DFT results

With r2SCAN, we obtain for ordered Ga0.25Al0.75As (Pm) (remark: doubtful: it includes the strain energy of another functional's geometry) an E − E(Cm order, 42% unlike pairs) of -0.047 meV atom⁻¹.

Calculations on ordered In0.75Ga0.25N (Cm) (ordered, space group Cm, 46% unlike pairs) with GFN1-xTB (tight binding) yield an E − E(Cm order, 42% unlike pairs) of -7.541 meV atom⁻¹.

With Stillinger-Weber (force field), we obtain for Zn4SSe3 (Cm) (Cm order with 46% unlike pairs) an E − E(Cm order, 42% unlike pairs) of -0.706 meV atom⁻¹.